* crystalline InGaZnO4 (R3m) at a substitutional Re doping level of 1.4×10²¹/cm³ (Zn-site fraction 11.1%), crystal with Ga and Zn in separate layers, ordered array of neutral dopants, lattice fixed at undoped r2SCAN, site symmetry 1, no SOC: TASK on r2SCAN geometries (remark: not checked against measurements; another form is close in energy, and other methods may prefer it) calculated mean energy of the third-lowest majority-spin Re d level in the gap (above the valence band edge) 1.86 eV, calculated bottom of the third-lowest majority-spin Re d level in the gap (above the valence band edge) 1.80 eV, calculated top of the third-lowest majority-spin Re d level in the gap (above the valence band edge) 1.88 eV, filling of the third-lowest majority-spin Re d level in the gap 100 %, share on Re of the third-lowest majority-spin Re d level in the gap 55 %